DFT results

formula & symmetry & case & functional & remark & result \\
\hline
amorphous form of InGaZnO4 & - & O atom (neighbours Ga at 1.97 Å (which has 4 O), Ga at 1.99 Å (4 O), Ga at 2.02 Å (4 O), Zn at 2.20 Å (5 O); 2.43 Å from the defect) at an O vacancy (charge +2; the missing O was bonded to 1 Ga and 2 Zn; nearest metals Zn at 1.9 Å, Ga at 2.1 Å, Zn at 2.6 Å, Zn at 2.8 Å and Zn at 3.3 Å) & LAK ΔSCF on r²SCAN geometries & not checked against measurements; a learned potential made the glass; without the cell's charged background, about 0.2 eV higher per unit of positive charge & O 1s XPS binding energy shift vs. the mean over O atoms in the defect-free film 0.89 eV \\
bixbyite yttrium oxide & - & Ti_i & r²SCAN & - & dNN(Ti–O) at q = +4 1.82 Å; dNN(Ti–O) at q = +3 2.00 Å; dNN(Ti–O) at q = +2 2.17 Å; dNN(Ti–O) at q = +1 2.25 Å \\
(2×2) phase of fcc-site O on Ir(111) at 1/4 ML coverage & - & Cl atom (bonded to Ir of the surface) of reacted Cl2 (split into 2 × Cl (on Ir)), surface coverage 0.98 nm⁻² & PBEsol ΔSCF on r²SCAN+rVV10 geometries & not checked against measurements; other products may be lower & Cl 2p3/2 core-level shift (CLS) in binding energy from Cl bonded to Cl in the free Cl2 molecule, after addition of the adsorbate-free work function -5.16 eV \\
gas-phase reaction Ru(C6H6) + Si(NH2)4 → RuH(NHSi(NH2)3)(C6H6) & - & second reactant: a molecular model of an amino group; surface modeled: silicon nitride & r²SCAN-D4//ωB97X-D3(BJ) (ωB97X-V for some structures) & not checked against measurements; another of the model's groups binds in the highest saddle, which may lie too low & H(TS) − H(separated reactants) at 298 K on the triplet (S = 1) surface -30.6 kJ mol⁻¹ \\
gas-phase reaction InCl2I → InClI + Cl & - & - & CCSD(T)//PBE0-D3(BJ) & not checked against measurements & bond strength as the dissociation enthalpy at T = 298 K 349.6 kJ mol⁻¹ \\
amorphous In-Ga-Zn oxide (In:Ga:Zn = 1:3:2) & - & O atom (bonded to 3 Ga at 1.86 to 2.05 Å), defect-free, quenched sample 5 & LAK on r²SCAN geometries & such values missed their lab check; a learned potential made the glass; the sign means little, as η is near 1 & NQCC C_Q for ¹⁷O 4.28 MHz \\
the gas-phase reaction As(OMe)3 + H2O → As(OH)(OMe)2 + MeOH & - & - & ωB97M(2)//PBE0-D3(BJ) & not checked against measurements; the barrier from the reactants' complex may be much higher & ΔH^‡ at 298 K for one step, referenced to isolated reactants 100.2 kJ mol⁻¹ \\
hydroxylated α-cristobalite SiO2(101) (4.9 OH/nm², single silanols) & - & etch step (*O)3SiCl + HF(g) + H2O(g) → (*O)2SiClF + *OH + H2O(g) (HF breaking the Si-O back bond, with H2O as the proton's relay), simulation box with 1.63 nm² in-plane area & RPBE//r²SCAN+rVV10 & r2SCAN+rVV10 missed its lab check on barriers; a higher saddle may lie on the way; a lower path may exist & intrinsic activation barrier (referenced to the adsorbed reactants) 1.98 eV; energy of the transition state with respect to the infinitely separated reactants 1.19 eV; E(TS) − E(adsorbed products) 0.71 eV \\
gaseous Zr(NMe2)3 & - & name: tris(dimethylamido)zirconium & ωB97M-V//ωB97X-D3(BJ) & not checked against measurements & vertical ionization energy 5.27 eV; adiabatic IE 5.17 eV \\
NbF5(g) + 13/4 Si3H8(g) → NbSi2(s) + 5/4 SiF4(g) + 13/2 SiH4(g) & - & - & r²SCAN+rVV10//rev-vdW-DF2 & this method missed its lab check, putting depositions too far uphill & ΔE_rxn (electronic) -4.58 eV; reaction Gibbs energy at 200 °C with all gaseous species at partial pressures of 1 bar -5.90 eV; reaction Gibbs energy at 300 °C with all gaseous species at partial pressures of 1 bar -6.14 eV; reaction Gibbs energy at 400 °C with all gaseous species at partial pressures of 1 bar -6.37 eV \\
amorphous Al2O3 with 7.2 OH per nm² & - & reaction [C6H6N]* + Mo(CO)6 → [C6H6N]Mo(CO)5* + CO at a full inhibitor layer of aniline (bound by aniline + OH* → C6H6N* + H2O; 4.5 per nm²), 1.11 nm² cell, gas at 10 Pa & transition-state theory on optB88-vdW//r²SCAN+rVV10 & not checked against measurements; from a constrained structure, not a true saddle; one patch of a glass that a learned potential made; the final products' energy is unknown; the slab has a lower form; with estimated vibrations & log10 of the net rate per site in s⁻¹ at 150 °C, ignoring competing reactions -68.0; log10 of the net rate per site in s⁻¹ at 250 °C, ignoring competing reactions -55.1; log10 of the net rate per site in s⁻¹ at 350 °C, ignoring competing reactions -46.2 \\
WSi2 & I4/mmm & C11b structure, in hydrostatic tension & r²SCAN & - & length of the most stretched Si–Si bond at 0% mean linear strain 2.628 Å; length of the most stretched Si–Si bond at 0.8% mean linear strain 2.653 Å; length of the most stretched Si–Si bond at 2% mean linear strain 2.690 Å; length of the most stretched Si–Si bond at 4% mean linear strain 2.755 Å; length of the most stretched Si–Si bond at 6% mean linear strain 2.821 Å; length of the most stretched Si–Si bond at 8% mean linear strain 2.889 Å \\